Se-doped 4H-SiC (P6₃mc, 1.3×10²¹ cm⁻³, 2.78% of C sites substituted), periodic array of neutral dopants, site beside 4 Si (hexagonal), at the undoped r2SCAN lattice, site symmetry m by DFT-r2SCAN (remark: not checked against measurements; another form is close in energy, and other methods may prefer it) -> mean Se nearest-neighbour bond length 2.283 Å, d_min(Se–NN) 2.229 Å, maximum nearest-neighbour distance of Se 2.434 Å, Se offset from the regular lattice position 0.12 Å, mean NN distance d_NN of the replaced atom (undoped host) 1.886 Å, ⟨Δa/a⟩ expected on full cell relaxation 0.665 %